[SevenNet-0 (machine-learned potential)] In4AuRh (space group P4/mmm): shear modulus (Hill average) = 15.49 GPa, Young's modulus (Hill average) = 43.30 GPa, elastic constant C11 = 95.06 GPa, elastic constant C12 = 60.70 GPa, elastic constant C13 = 59.10 GPa, elastic constant C33 = 85.21 GPa
[r2SCAN meta-GGA] Ga3FeSc (space group Pm-3m), Si(Ga) (10-fold site), 1 of 18 replaced: substitution energy = -0.17 eV
[HSE06 hybrid DFT] α-SnO, Te(Sn), 1 of 16 replaced: density of states within about 0.4 eV of the Fermi level = 0.026 states/eV per atom
[PET-MAD-S 1.6 (machine-learned potential)] Al4TeS3Se2 (space group Cm): energy of formation = -1.04 eV per atom
[BEEF-vdW] Cu11NiPt4 (space group Fmmm), neutral V(Cu) (site 3 of 5), simulation box of 32 atoms: density of states within about 0.4 eV of the Fermi level = 0.638 states/eV per atom
[HSE06 hybrid DFT] MoWS2Te2 (space group Pm), neutral V(W) (site 1 of 2), 24-site supercell, all Δμ = 0 relative to the elemental phases (remark: doubtful: it includes the strain energy of another functional's geometry): defect formation energy = 4.05 eV
[r2SCAN+SOC] BaPd4SnP2 (space group P4/mmm), neutral P-on-Sn antisite, 32-atom cell: density of states within about 0.4 eV of the Fermi level = 0.547 states/eV per atom
[DFT (PBEsol)] Ga9In2Ag (space group P4/mmm), neutral V(Ga) (site 2 of 4), simulation box of 24 atoms: density of states within about 0.4 eV of the Fermi level = 0.395 states/eV per atom
[r2SCAN meta-GGA] R-Nb2O5(010) surface, d_slab = 9.6 Å: electron affinity = 4.08 eV [experiment: Nb2O5 (phase not stated): electron affinity = 4.25 eV (from conduction band minimum versus vacuum)]
[r2SCAN meta-GGA] AlIn7P7As (space group Pm), neutral As(P) (site 2 of 7), 32-site supercell, all Δμ = 0 relative to the elemental phases: defect formation energy = 0.06 eV
[optB88-vdW] K3NaAu2Bi2 (space group Pm) (remark: doubtful: it includes the strain energy of another functional's geometry): energy of formation = -0.46 eV per atom
[r2SCAN+D3(BJ)-ATM] Ti2PdN (space group P63/mmc), (11-20) surface, 5.9 Å film: density of states within about 0.2 eV of the Fermi level = 0.928 states/eV per atom
[PET-MAD-S 1.6 (machine-learned potential)] Mo4SSe3Te4 (space group P1), neutral Se(Mo) (next to 2 S, 2 Se and 2 Te), 24-site supercell, all Δμ = 0 relative to the elemental phases (remark: doubtful: it includes the strain energy of another functional's geometry): defect formation energy = 4.52 eV
[HISS] M'-type TaGdO4, Re(Ta), 1 of 4 replaced: calculated gap between filled and empty levels = 3.099 eV, net spin moment of the cell = 30 μB, largest spin moment on one atom = 6.947 μB
[r2SCAN meta-GGA] Tl5Br4I(110) surface (space group I4/mmm), d_slab = 6.6 Å: mean distance to the nearest neighbour = 3.119 Å, distance between the film's outermost nuclei = 3.482 Å, shortest distance between two atoms = 3.068 Å
[r2SCAN+D3(BJ)] AgPdCaSi2(100) surface (space group I-4m2), d_slab = 8.4 Å: surface energy = 1.41 J/m²